* ScAl3As4S16 (I-4): MVS average electron effective mass 0.83 m_0